Calculated properties

Mg7MnO8 (space group Fm-3m, #225), H interstitial (H_i) by r2SCAN+U → binding energy of one added H atom -3.23 eV, volume that one added H atom takes up 3.9 Å³, change of the cell's net moment with one H atom added 1 μB
LiNiAu6 (space group Pmmm, #47) by r²SCAN (remark: the magnetic order is undecided) → magnetic moment 0.03 μB per atom
Li3CuGaAl3Ge8N16 (11-1) (space group P1, #1) by r²SCAN (remark: may be polar) → surface energy 1.89 J/m²
Sr3Sn (space group Pnma, #62) by r²SCAN → theoretical least direct gap 0.19 eV
K3BaTa2W2O12 (space group Pn-3m) by r²SCAN → magnetic moment 0.02 μB per atom
Ti2MnCu2Hg2 (space group I4/mmm, #139) by r²SCAN → magnetic moment 0.00 μB per atom
RaSnO3 (space group P6_3/mmc, #194) by r²SCAN → density 8.33 g/cm³, energy above competing phases 32 meV/atom, cohesive energy 4.98 eV/atom
Mg2NiO4 (space group Cmmm) by r2SCAN+U → density 4.07 g/cm³, energy above competing phases 4 meV/atom
ordered Ge0.5Si0.5 (space group P-3m1, #164) by HSE06 → theoretical least direct gap 0.75 eV, theoretical band gap with spin-orbit coupling 0.64 eV; vs experiment: Ge0.5Si0.5 (alloy, amorphous): optical gap = 1.43 eV (film, hydrogenated a-Si,Ge:H, about 50 at.% Ge, magnetron sputtered, Tauc plot)
KZr2O3 (0001) (space group P6_3/mmc, #194) by r²SCAN → work function 2.75 eV
FeGa5 (space group I4/mcm), (211) surface by r²SCAN → surface energy 0.90 J/m²
BaAl2Ir2O7 (space group P63/m) by HSE06 → magnetic moment 0.00 μB per atom
MgAl2SnO6 (space group R3, #146) by r²SCAN → shear modulus 120 GPa, Young's modulus 303 GPa
Sc10RuRhPd6CuHg (space group P4mm) by r²SCAN → bulk modulus 121 GPa
Sc2ZrWOs4 (001) (space group P4/mmm, #123) by r²SCAN → work function 2.65 eV
Bi3SCl7 (01-11) (space group P3m1, #156) by r2SCAN+D4 → surface energy 0.23 J/m²
RbAgZrSeS2 (space group P21/m) by r²SCAN → density 4.62 g/cm³, energy above competing phases -19 meV/atom, cohesive energy 4.33 eV/atom
NaSrPaZrO6 (space group R3, #146) by r²SCAN → shear modulus 40 GPa, Young's modulus 103 GPa
Ba8Ta7O24 (space group P-3m1, #164) by r²SCAN → density 8.29 g/cm³, energy above competing phases 13 meV/atom, cohesive energy 6.85 eV/atom, states at Fermi level 0.11 per eV per atom
WO3 (space group P6, #168) by r²SCAN → magnetic moment 0.00 μB per atom
ZrFe4Si2 (space group P42/mnm), no spin by r²SCAN → volume 12.2 Å³ per atom
NaNi2CoO6 (space group C2/m, #12) by r2SCAN+U+rVV10 → shear modulus 51 GPa, Young's modulus 126 GPa
NbWCo2BC (space group Pmc2_1, #26) by PBEsol → formation energy -0.40 eV per atom
KSc24Te27 (space group C2/m, #12) by r2SCAN+rVV10 → density 5.49 g/cm³, energy above competing phases 28 meV/atom, cohesive energy 4.64 eV/atom, states at Fermi level 0.56 per eV per atom